First-principles data

CdBeS2 (I-42d), P on S's site | the study of a defect (r2SCAN+rVV10, along one configuration coordinate) | acceptor emission bandwidth at RT: 0.36 eV | defect Huang-Rhys factor S: 8.5
Ta2TlS4 (P21/m, no. 11) | r2SCAN | calculated density: 7.17 g/cm3 | energy relative to competing phases: 102 meV per atom | cohesive energy: 5.32 eV atom⁻¹ | density of states at the Fermi energy: 0.19 per eV per atom